Computed values

r2SCAN+rVV10 predicts that K2HgSe2 (C2/m, no. 12) has an electron density of states mass of 0.46 m_e, an effective density of conduction states at 300 K of 7.8e+18 per cm³, a distance to the next conduction band of 2.16 eV, a hole mass of 1.8 m_e, a hole density of states mass of 2.0 m_e and an effective density of valence states at 300 K of 6.9e+19 per cm³.
HSE06 predicts that SrLu2O4 (Pnma, no. 62) has a calculated band gap of 5.3 eV.
r2SCAN gives Zr3Mn8Al (Cm) a bulk modulus of 71 GPa.
r2SCAN+rVV10 gives FrBrCl3 (P1) a hole mass (at 6° from the normal to the bc plane) of 1.7 m_e and a hole mass (at 5° from b) of 8.4 m_e.
r2SCAN gives YPdF6 (P-1, no. 2) a mean spins with what they induce (Pd) of 1 μB.
r2SCAN+U predicts that BaCo(CO3)F2 (P63) has an electron mass (in the ab plane) of 6.0 m_e.
r2SCAN predicts that Ca2YRuO6 (P2_1/c, no. 14) has a bulk over shear modulus of 2.03, a longitudinal sound speed of 7.28 km/s, a transverse sound speed of 3.97 km/s, a mean sound speed of 4.43 km/s, a Debye temperature of 565 K and a minimum lattice thermal conductivity of 1.6 W/(m K).
r2SCAN gives LaPd7Zn5 (Imm2, no. 44) an interband ε2 (0.5 eV) of 118, an interband ε2 (0.75 eV) of 53, an interband ε2 (1 eV) of 36, an interband ε2 (1.25 eV) of 25, an interband ε2 (1.5 eV) of 21 and an interband ε2 (2 eV) of 18.
r2SCAN gives Na4Au2BiP (Amm2, no. 38) an electron density of states mass of 0.46 m_e, an effective density of conduction states at 300 K of 7.8e+18 per cm³, a distance to the next conduction band of 0.33 eV, a hole mass of 0.36 m_e, a hole density of states mass of 1.4 m_e and an effective density of valence states at 300 K of 3.9e+19 per cm³.
r2SCAN+rVV10 shifted to the HSE06 gap gives Cu2WTe4 (I-42m, no. 121) a refractive index at long wavelengths of 3.39, an electronic permittivity of 11.5, a refractive index at 589 nm of 4.98, a birefringence at long wavelengths of 0.088, a birefringence at 589 nm of 0.250 and an onset of direct absorption at 1 per μm of 1.34 eV.
r2SCAN predicts that PrTmS3 (P2_1/m, no. 11) has a mean Bader basin volume (Pr) of 19.2 Å³, a mean Bader basin volume (Tm) of 14.4 Å³ and a mean Bader basin volume (S) of 27.1 Å³.
r2SCAN gives Ca2ZrIr3 (P6_3/mmc, no. 194) a bulk modulus of 137 GPa.